DFT results

## YAlCl₆ (C2, #5), -2% biaxial strain in the (001) plane
HSE06+D3 results
calculated lowest direct bandgap: 6.069 eV
hole conductivity effective mass (directional harmonic mean): 1.777 m_e
strain energy: 4.845 meV/atom
mean biaxial stress (tension positive): -1.325 GPa

## MnFe₃ (R3̄m, #166), -1.2% uniaxial strain along [0001]
GGA-PBEsol results
magnetic moment: 1.75 Bohr magnetons per atom

## TaRhCo₄ (F4̄3m, #216)
HSE results
remark: doubtful
E_f: -0.24 eV/atom

## SrAu₂GeO₄ (I222, #23), -1% uniaxial strain along [010]
AM05 results
calculated lowest direct bandgap: 1.176 eV